Calculated properties

## intermetallic Mo₂IrCu in Pmm2
PET-OMAD-S (machine-learned potential) results
formation energy: -0.1 eV/atom